First-principles data

CF3COOH adsorbed on the Ru(0001)(2×2)-O surface with O in hcp hollows at 1/4 ML, molecular adsorbate, areal density 0.99 nm⁻² by rev-vdW-DF2 → length of the shortest adsorbate-to-surface O-Ru bond 2.15 Å
amorphous SiO2 with 4.1 OH per nm², reaction O-H* + SiH2I2 → O-SiHI2* + H2 (first ligand exchange), 1.45 nm² cell by r2SCAN+rVV10 (remark: not checked against measurements; one patch of a glass that a learned potential made) → E(pre-reaction complex) − E(surface) − E(gas-phase reactant) -0.70 eV, final-state energy with the by-product desorbed, referenced to the isolated reactants -1.15 eV, E(separated products) − E(separated reactants) at the best site found -1.40 eV, pre-desorption reaction energy E_rxn (vs. separated reactants) -1.23 eV, ΔE_des (gaseous product) 0.08 eV
Ir(111)-(2×2) with 0.25 ML of O in fcc sites, W atom (in C4O4W; bonded to 4 C, and to O and 2 Ir of the surface) of reacted W(CO)6 (split into C4O4W (on Ir and O) and 2 × CO (on Ir)), adsorbate coverage of 0.98 per nm² by r2SCAN ΔSCF on r2SCAN+rVV10 geometries (remark: its lab check passed, but had no case like this; its calibration, in a metal, may not carry over; other products may be lower; less sure for a transition metal in a compound) → W 4f7/2 BE (vs. EF, one-point calibration to experiment) 31.01 eV
amorphous InGaZnO4 quenched at 3 K/ps, O atom (bonded to 2 In and 2 Zn; 3.53 Å from the defect) at an O vacancy (charge +2; the missing O was bonded to 1 In and 2 Ga; nearest metals Ga at 2.4 Å, Zn at 2.7 Å, Ga at 2.7 Å, In at 2.8 Å and Zn at 2.8 Å) by LAK on r2SCAN geometries (remark: such values missed their lab check; a learned potential made the glass) → ¹⁷O QCC (C_Q) 1.97 MHz
surface reaction SiH2I2(a) → SiH2I(a) + I(a) on the Si termination of CoSi2(111) in the presence of 16.1 preadsorbed Si atoms per nm², lateral cell area: 1.12 nm² by harmonic transition-state theory on RPBE//rev-vdW-DF2 (remark: the reactant is unbound in this method, so this means little) → log10 k_fwd (s⁻¹) at 200 °C 6.9, log10 k_fwd (s⁻¹) at 300 °C 7.8, log10 k_fwd (s⁻¹) at 400 °C 8.4
the gas-phase dissociative electron attachment e⁻ + NiBr → Ni + Br⁻ by r2SCAN-D4//ωB97X-D3(BJ) (remark: not checked against measurements; an electronic state is unsure) → thermodynamic threshold (T = 0 K) 0.01 eV
gas-phase dissociation RuMe3⁻ → RuMe2⁻ + CH3 by ωB97M-V//ωB97X-D3(BJ) (remark: not checked against measurements; a ground state's spin is unsure) → energy change on dissociation at 0 K 2.25 eV
bare C54-phase TiSi2(001), reaction Hf(NMe2)4 → C8H23HfN4* + H* (by C-H scission; Hf(NMe2)4 = tetrakis(dimethylamido)hafnium) at a full inhibitor layer of acetylacetone (enol) (bound by Hacac → C5H7O2* + H*; 2.6 per nm²), supercell area 1.57 nm², p_gas = 10 Pa by transition-state theory on r2SCAN+rVV10 (remark: not checked against measurements; other bonds change too; the slab has a lower form; with estimated vibrations) → log10 of the net rate per site in s⁻¹ at 150 °C, ignoring competing reactions -21.1, log10 of the net rate per site in s⁻¹ at 250 °C, ignoring competing reactions -18.4, log10 of the net rate per site in s⁻¹ at 350 °C, ignoring competing reactions -16.6
gas-phase reaction SnCl4(NCMe) → SnCl4 + MeCN, NCMe: acetonitrile by PBE0-D3(BJ) (remark: not checked against measurements) → BDE at 298 K 24.5 kJ/mol, entropy of reaction at 298 K and 1 bar 129 J/(mol K)
AlH(N(CH3)2)(a) → AlH(a) + N(CH3)2(a) on mixed Al/Ni-terminated NiAl (110) by r2SCAN+rVV10//rev-vdW-DF2 (remark: the same calculation in rev-vdW-DF2 missed its lab check) → activation barrier relative to the adsorbed reactant 1.01 eV
surface reaction CH3C(CH3)O_ads → CH3CCH3_ads + O_ads on TiN(100), N/Ti termination by r2SCAN+rVV10//rev-vdW-DF2 (remark: the same calculation in rev-vdW-DF2 missed its lab check) → activation barrier relative to the adsorbed reactant 0.85 eV, transition-state level on the energy profile, with the gas-phase reactant as zero -0.47 eV
gallium segregated at the Cu(111)∥Ru(0001) coincidence interface, interfacial solute density of one atom per 0.72 nm², 13:12 surface cells in coincidence at 16.1°, ruthenium layer strained by -2.7% and -2.7% by DFT-r2SCAN (remark: this method missed its lab check; an idealized interface, with no sites tried inside the Ru; the conductor would break within itself first) → solute-induced change in the work of separation per solute atom in the Rice-Wang model, solute on the Cu side after fracture (negative = embrittling) -0.17 eV, Δ(2γ_int), solute on the Cu fracture surface -0.04 J m-2
adsorbate-free Cu(111), surface Cu atom (bonded to 9 Cu, and to Ge of the adsorbate; level with the adsorbate-free surface's top heavy atom; one of 3 alike) beside reacted GeCl2 (split into Ge (on Cu) and 2 × Cl (on Cu)), adsorbate coverage of 1.14 per nm² by PBEsol ΔSCF on r2SCAN+rVV10 geometries (remark: its lab check passed, but had no case like this; other products may be lower) → Cu 2p3/2 BE (vs. EF, one-point calibration to experiment) 932.96 eV, binding energy offset of the copper 2p3/2 photoemission peak from the substrate's own peak 0.15 eV
clean tantalum (110) surface, reaction HfCl4 → HfCl2* + Cl* + Cl* (in which further bonds part too), slab cell with a surface area of 1.23 nm² by r2SCAN+rVV10 (remark: this method missed its lab check on barriers; a higher saddle may lie on the way) → ETS relative to the separated reactants -3.43 eV, maximum activation energy from any minimum along the reaction path 0.02 eV
hydroxyl-covered monoclinic HfO2(-111) with OH densities of 2.3 nm⁻² (terminal) and 2.3 nm⁻² (bridging), surface O atom (bonded to 3 Hf, and to Mo of the adsorbate; 1.5 Å below the adsorbate-free surface's top heavy atom) beside the adsorbed product of the step O-H* + MoO2Cl2 → O-MoO2Cl* + HCl, adsorbate coverage of 0.76 per nm² by PBEsol ΔSCF on r2SCAN+rVV10 geometries (remark: its lab check passed, but had no case like this; the product may have lower forms) → O 1s XPS binding energy referred to the vacuum level of the surface before adsorption and calibrated to a single measured peak 535.33 eV, binding energy offset of the oxygen 1s photoemission peak from the substrate's own peak -0.02 eV
amorphous ternary oxide containing indium and gallium in a mole ratio of 3 to 1, O atom (neighbours Ga at 1.91 Å (which has 5 O), Ga at 1.93 Å (5 O), In at 2.13 Å (5 O); 3.03 Å from the defect) at an O vacancy (charge 0; the missing O was bonded to 1 In and 2 Ga; nearest metals Ga at 2.0 Å, In at 2.0 Å, Ga at 2.7 Å, Ga at 3.2 Å and In at 3.5 Å) by HSE06 ΔSCF on r2SCAN geometries (remark: not checked against measurements; a learned potential made the glass) → O 1s binding energy relative to the average for oxygen in the defect-free film 0.05 eV